quartz (SiO2) (space group #154), pair made of a P-on-Si substitution and a Sn-on-Si substitution, charge 0, spin 1/2, about C1 symmetry, nucleus: Sn with 4 O at 1.96 to 2.17 Å, part of the defect and with the most spin
functional: r2SCAN on HSE06 geometries
site spin magnetisation (Voronoi-cell integration): 0.471 electrons